{"formula": "2H-CdSe (P6₃mc) doped with Cl at 6.25% of the Se sites (1.1×10²¹ Cl per cm³)", "case": "periodic impurity array (q = 0), undoped r2SCAN+rVV10 latt. params., w/o SOC", "xc": "LAK on r2SCAN geometries", "remark": "not checked against measurements", "E_F − E_C (rigid-band approximation, undoped host at the same electron concentration) [eV]": 1.420, "Fermi-level DOS of the undoped crystal in the rigid-band approximation (RBA) at the same electron density n [per eV per cm³]": 2.1e+21}